Computed values

formula & symmetry & system & functional & remark & result \\
\hline
tetragonal Rb$_{2}$Cd$_{2}$PBi & P4mm & - & DFT (PBEsol) & - & atomic volume 31 Å³ per atom \\
monoclinic Hg$_{2}$Cs$_{2}$Br$_{2}$I$_{3}$Cl & Pm & uniaxially strained by +0.8% along [001] & RS-DDH & - & theoretical band gap 4.1 eV \\
orthorhombic W$_{3}$Ta$_{2}$Nb$_{3}$ & Immm & - & PET-MAD-S 1.6 (machine-learned potential) & without LO-TO splitting & highest phonon wavenumber at q = 0 (without LO–TO splitting) 193 1/cm \\
cubic PtIrMnMg & F$\bar{4}$3m & - & rMS-RPBEl & not the ground state & net spin moment 1.1 Bohr magnetons per atom \\
tetragonal HgAu$_{2}$GeS$_{4}$ & I$\bar{4}$2m & - & vdW-DF & - & ΔH$_{f}$ -0.2 eV atom⁻¹ \\
triclinic Sn$_{6}$CuPd & P$\bar{1}$ & - & PET-OMat-S (machine-learned potential) & without LO-TO splitting & highest phonon wavenumber at q = 0 (without LO–TO splitting) 169 1/cm \\
CdGaSbTe & R3m & - & DFT (PBEsol) & - & theoretical band gap 0.0 eV \\
monoclinic Al$_{5}$Ni$_{3}$Pt$_{2}$ & P2/m & uniaxially strained by +2.4% along [001] & DFT (r2SCAN) & - & atomic volume 13 Å³ per atom \\